Computed values

* MoO2Cl2 on the clean rutile TiO2(110) surface, coverage 0.87 per nm², reacted: split into MoO2Cl (on O and Ti) and Cl (on Ti), 1 Mo-Cl bond opened: ωB97M-V//r²SCAN+rVV10 (remark: not checked against measurements; depends on the slab's thickness; other products may be lower) reactive chemisorption energy, gas-phase reference (negative = exothermic) -2.01 eV